{"compound": "clean Ru(0001)", "system": "reaction MoCl3* → MoCl2* + Cl* (further dissociation; following MoCl5 → MoCl4* + Cl* and then MoCl4* → MoCl3* + Cl*; the grafted Mo is bonded to four Ru of the surface), 1.01 nm² cell", "method": "RPBE//r²SCAN+rVV10", "remark": "not checked against measurements; other bonds change too; the initial surface has a lower form", "ΔE_rxn [eV]": -1.34}
{"compound": "reaction TaBr5* + SiI3* → TaBr4* + SiBrI3* on the Si-terminated TaSi2(10-12) surface", "method": "r²SCAN+rVV10//rev-vdW-DF2", "remark": "this method puts whole depositions too far uphill", "ΔEr (each adsorbed species calculated separately) [eV]": 0.61}
{"compound": "surface reaction OH(ads) → H(ads) + O(ads) on Mo(321)", "method": "r²SCAN+rVV10//rev-vdW-DF2", "remark": "not checked against measurements", "ΔEr (each adsorbed species calculated separately) [eV]": -0.85}
{"compound": "Cl loss from SiH2Cl* to give SiH2* and Cl* on the Si-terminated (210) facet of TiSi (axis convention b < c < a)", "method": "rev-vdW-DF2", "remark": "not checked against measurements", "ΔEr (each adsorbed species calculated separately) [eV]": -0.14}
{"compound": "cyclo[CH2CH2CH2CH2CH2]* → cyclo[CH2CH2CH2CH2CH]* + H* on W(110)", "method": "rev-vdW-DF2", "remark": "not checked against measurements", "ΔEr (each adsorbed species calculated separately) [eV]": -0.76}
{"compound": "reaction Al(CH3CH(CH2)CH3)2(CH2CHCH2)* → Al(CH3CH(CH2)CH3)(CH2CHCH2)* + CH3CH(CH2)CH3* on Al/Rh-terminated RhAl(110)", "method": "optB88-vdW//rev-vdW-DF2", "remark": "this method puts whole depositions too far uphill; a bond is so stretched that an adsorbate may be little more than its pieces", "ΔEr (each adsorbed species calculated separately) [eV]": -0.06}
{"compound": "Ta(110) with a terrace Br density of 3.3 per nm²", "system": "etch step *TaBr3 + *Br → TaBr4(g) (the Ta is an adatom, and takes Br from the terrace), 1.23 nm² cell", "method": "r²SCAN+rVV10", "remark": "not checked against measurements; the open-shell product is less sure", "reaction energy to the separated products [eV]": 5.75, "negative of the adsorption energy of the gaseous product in its most stable adsorbed form found [eV]": 5.45}
{"compound": "transformation of surface-bound Ta(NH)I2 into surface-bound Ta(HI)NI on the nitrogen-terminated (10-11) face of epsilon-TaN", "method": "r²SCAN+rVV10//rev-vdW-DF2", "remark": "this method puts whole depositions too far uphill", "ΔEr (each adsorbed species calculated separately) [eV]": 2.14}
{"compound": "a-Si3N4 with an areal density of 4.3 per nm² for NH2 and 4.3 per nm² for NH", "system": "reaction [CHO2]* + Ru(EtCp)2 → EtCp* + [CHO2]Ru(EtCp) (Ru(EtCp)2 = bis(ethylcyclopentadienyl)ruthenium) at a full inhibitor layer of HCOOH (bound by HCOOH + NH2* → CHO2* + NH3; 4.3 per nm²), 1.16 nm² cell", "method": "r²SCAN+rVV10", "remark": "not checked against measurements; its edge-sharing tetrahedra may be unusually reactive; one patch of a glass that a learned potential made; the slab has a lower form", "ΔE_rxn (separated reactants → adsorbed products) [eV]": 2.13, "E(separated products) − E(separated reactants) [eV]": 3.20}
{"compound": "a-SiO2 (4.1 OH/nm²)", "system": "reaction O-H* + MoO2Cl2 → O-MoO2Cl* + HCl at a full inhibitor layer of acetic acid (bound by AcOH + OH* → C2H3O2* + H2O; 3.4 per nm²), less one molecule per cell,, 1.45 nm² cell", "method": "ωB97M-V//r²SCAN+rVV10", "remark": "not checked against measurements; one patch of a glass that a learned potential made; the slab has a lower form", "ΔE_rxn (separated reactants → adsorbed products) [eV]": -0.37}
{"compound": "*CF2O → *CF2 + *O over Co(0001)", "method": "rev-vdW-DF2", "remark": "not checked against measurements", "ΔEr (each adsorbed species calculated separately) [eV]": -0.31}
{"compound": "Ge(111) with one Br on each top Ge atom", "system": "etch step (*Ge)2GeBr2 + HBr(g) → (*Ge)GeBr3 + *GeH (HBr breaking the Ge-Ge back bond; once the site has reacted with 1 Br2), 1.25 nm² cell", "method": "r²SCAN+rVV10", "remark": "not checked against measurements; an adsorbed atom starts beneath the surface; includes the strain of a crowded layer; other bonds change too", "reaction energy relative to the separated reactants [eV]": -1.76}